{"compound": "intermetallic Mg₂PtPb", "space_group": "P6₃/mmc, hexagonal", "method": "GGA-PBEsol", "density of states within about 0.2 eV of the Fermi level [states/eV per atom]": 0.197}
{"compound": "La₂NiSiSe₆", "space_group": "P4/mmm, tetragonal", "system": "under 5 GPa pressure", "method": "GGA-PBE", "density of states within about 0.2 eV of the Fermi level [states/eV per atom]": 0.377}
{"compound": "Ni3AgCu2Sn2", "space_group": "Pmm2", "system": "+2.4% biaxial strain in the (001) plane", "method": "GGA-PBE", "density of states within about 0.2 eV of the Fermi level [states/eV per atom]": 0.588, "energy relative to the unstrained cell [meV/atom]": 7.629, "mean in-plane stress, positive in tension [GPa]": 3.393}
{"compound": "intermetallic W₂MnFe", "space_group": "P4/mmm, tetragonal", "system": "constrained to the V₂MnFe lattice", "method": "LDA", "density of states within about 0.2 eV of the Fermi level [states/eV per atom]": 1.140, "spin polarisation near the Fermi level [%]": 26.56, "largest spin moment on one atom [μB]": 1.281}
{"compound": "titanium niobium silicide (TiNbSi₂)", "space_group": "Pmmm, orthorhombic", "method": "PW91", "density of states within about 0.2 eV of the Fermi level [states/eV per atom]": 0.583, "mean Fermi velocity [10⁵ m/s]": 4.796}
{"compound": "hafnium tungsten carbide (HfW₄C₅)", "space_group": "P6̄m2, hexagonal", "method": "GGA-PBEsol", "density of states within about 0.2 eV of the Fermi level [states/eV per atom]": 0.359}
{"compound": "AgCuIn2", "space_group": "P4mm", "method": "LDA", "density of states within about 0.2 eV of the Fermi level [states/eV per atom]": 0.368, "mean Fermi velocity [10⁵ m/s]": 9.812}
{"compound": "intermetallic TaNi₃Cu₃Ga", "space_group": "Pmmm, orthorhombic", "system": "under 12 GPa pressure", "method": "GGA-PBEsol", "density of states within about 0.2 eV of the Fermi level [states/eV per atom]": 0.917}
{"compound": "Sr₂ZrCP₄", "space_group": "C2/m, monoclinic", "method": "GGA-PBE", "density of states within about 0.2 eV of the Fermi level [states/eV per atom]": 0.288}
{"compound": "Mo4Te3", "space_group": "R-3m", "method": "GGA-PBE", "density of states within about 0.2 eV of the Fermi level [states/eV per atom]": 0.760}
{"compound": "Nb", "method": "GGA-PBE", "density of states within about 0.2 eV of the Fermi level [states/eV per atom]": 1.538, "mean Fermi velocity [10⁵ m/s]": 5.532}
{"compound": "Sn2GePb5", "space_group": "Pmm2", "system": "+3% biaxial strain in the (001) plane", "method": "GGA-PBEsol", "density of states within about 0.2 eV of the Fermi level [states/eV per atom]": 0.228, "energy relative to the unstrained cell [meV/atom]": 6.918, "mean in-plane stress, positive in tension [GPa]": 1.025}
{"compound": "tantalum tungsten carbide (TaWC)", "space_group": "P3m1, trigonal", "method": "GGA-PBE", "density of states within about 0.2 eV of the Fermi level [states/eV per atom]": 0.336, "mean Fermi velocity [10⁵ m/s]": 6.568}
{"compound": "zirconium molybdenum nitride (ZrMoN₂)", "space_group": "R3̄m, rhombohedral", "system": "(101̄0)-plane biaxial strain: -0.75%", "method": "GGA-PBE", "density of states within about 0.2 eV of the Fermi level [states/eV per atom]": 0.551, "mean Fermi velocity [10⁵ m/s]": 4.599, "mean in-plane stress, positive in tension [GPa]": -2.819}
{"compound": "bismuth niobium selenide (BiNbSe₄)", "space_group": "Cm, monoclinic", "method": "GGA-PBE", "density of states within about 0.2 eV of the Fermi level [states/eV per atom]": 0.315}
{"compound": "CuIn₂GeO₆", "space_group": "P6̄m2, hexagonal", "method": "GGA-PBE", "remark": "doubtful", "density of states within about 0.2 eV of the Fermi level [states/eV per atom]": 0.121, "spin polarisation near the Fermi level [%]": 29.94}
{"compound": "GeSn7", "space_group": "P-43m", "method": "LDA", "density of states within about 0.2 eV of the Fermi level [states/eV per atom]": 0.087}
{"compound": "Na2ScBiSb", "space_group": "P4/nmm", "system": "on the lattice of Na2NdBiSb", "method": "r²SCAN", "remark": "doubtful", "density of states within about 0.2 eV of the Fermi level [states/eV per atom]": 0.255}
{"compound": "NbAlN2", "space_group": "P3m1", "method": "GGA-PBE", "density of states within about 0.2 eV of the Fermi level [states/eV per atom]": 0.446, "mean Fermi velocity [10⁵ m/s]": 3.029, "Drude plasma energy (mean over directions) [eV]": 3.156, "Drude plasma energy (in the basal plane) [eV]": 3.211, "Drude plasma energy (along c) [eV]": 3.043, "resistivity times mean free path, ρλ (mean over directions) [10⁻¹⁶ Ω m²]": 16.81}
{"compound": "niccolite (NiAs)", "method": "GGA-PBEsol", "density of states within about 0.2 eV of the Fermi level [states/eV per atom]": 0.560, "mean Fermi velocity [10⁵ m/s]": 5.461}
{"compound": "S", "space_group": "Pm-3m", "system": "+1% uniaxial strain along [111]", "method": "vdW-DF-C09", "density of states within about 0.2 eV of the Fermi level [states/eV per atom]": 0.461, "mean Fermi velocity [10⁵ m/s]": 14.83}
{"compound": "Sn₂Ge₅Pb", "space_group": "P3m1, trigonal", "method": "LDA", "density of states within about 0.2 eV of the Fermi level [states/eV per atom]": 0.104}
{"compound": "SnSTe", "system": "sheet", "method": "LDA", "remark": "doubtful", "density of states within about 0.2 eV of the Fermi level [states/eV per atom]": 0.267}
{"compound": "FeCr₂S₂Se₂", "space_group": "C2/m, monoclinic", "method": "GGA-PBE", "density of states within about 0.2 eV of the Fermi level [states/eV per atom]": 0.547, "spin polarisation near the Fermi level [%]": 82.51, "largest spin moment on one atom [μB]": 2.992}
{"compound": "intermetallic LuCuSn", "space_group": "P6₃mc, hexagonal", "system": "under biaxial strain of +1.6% in the (101̄0) plane, other dimensions fixed", "method": "vdW-DF-C09", "density of states within about 0.2 eV of the Fermi level [states/eV per atom]": 0.155, "energy relative to the unstrained cell [meV/atom]": 6.482, "mean in-plane stress, positive in tension [GPa]": 3.163}
{"compound": "RuNbO4", "space_group": "Cmmm", "system": "+0.8% biaxial strain in the (100) plane", "method": "GGA-PBEsol", "density of states within about 0.2 eV of the Fermi level [states/eV per atom]": 0.666, "spin polarisation near the Fermi level [%]": -12.94, "largest spin moment on one atom [μB]": 0.196, "energy relative to the unstrained cell [meV/atom]": 2.324, "mean in-plane stress, positive in tension [GPa]": 4.388}
{"compound": "palladium oxide (PdO₂)", "space_group": "P4₂/mnm, tetragonal", "method": "r²SCAN", "density of states within about 0.2 eV of the Fermi level [states/eV per atom]": 0.710}
{"compound": "alpha′-Ag₃In", "system": "uniaxially strained by +3% along [001]", "method": "rVV10", "density of states within about 0.2 eV of the Fermi level [states/eV per atom]": 0.312, "mean Fermi velocity [10⁵ m/s]": 11.58}
{"compound": "hafnium titanium nickel silicide (HfTi₂NiSi₄)", "space_group": "Pm, monoclinic", "system": "(100)-plane biaxial strain: -0.75%", "method": "SCAN", "density of states within about 0.2 eV of the Fermi level [states/eV per atom]": 0.529}
{"compound": "Ir₂Ni₂GeSi₃", "space_group": "Pm, monoclinic", "method": "GGA-PBEsol", "density of states within about 0.2 eV of the Fermi level [states/eV per atom]": 0.277}
{"compound": "YZnPb", "space_group": "Imma", "method": "GGA-PBE", "density of states within about 0.2 eV of the Fermi level [states/eV per atom]": 0.723}
{"compound": "NbWS4", "space_group": "P-6m2", "method": "vdW-DF", "density of states within about 0.2 eV of the Fermi level [states/eV per atom]": 0.446}